Formula, Symmetry, Functional, Result
WTiS₄, P6₃/mmc, r²SCAN+rVV10, E_f -1.2 eV atom⁻¹
BiIn₅Se, C2/m, r²SCAN+rVV10, E_f -0.1 eV atom⁻¹
SnPdGe, P3m1, r2SCAN, E_f -0.2 eV atom⁻¹
In₂GeTe₄, Cmc2₁, r²SCAN+rVV10, theoretical density 5.56 g cm⁻³; decomposition energy (negative if stable) 70 meV atom⁻¹; atomisation energy per atom 3.02 eV atom⁻¹
H₆B₈O₁₅, Pc, HSE06, calculated minimum direct energy gap 9.57 eV
Ba₂GeO₃, Pm, r2SCAN, theoretical density 5.55 g cm⁻³; decomposition energy (negative if stable) 86 meV atom⁻¹; atomisation energy per atom 5.19 eV atom⁻¹
PtSe, P4₂/mmc, r2SCAN, shear modulus 25.3 GPa; elastic modulus (E) 70.9 GPa
Be2TeSe, I-42d, r²SCAN+rVV10, net spin moment 0.0 Bohr magnetons per atom
CdSb₄Te₄, P3̄m1, r²SCAN+D4, shear modulus 16 GPa; elastic modulus (E) 43 GPa
GdOs3B2, P6/mmm, r2SCAN, net spin moment 1.1 Bohr magnetons per atom
Co₄SmB, P6/mmm, r2SCAN, theoretical density 8.78 g cm⁻³
NiBi₆Ca₅O₁₂Cl₆, Pm, r²SCAN+rVV10, V/N 18 Å³/atom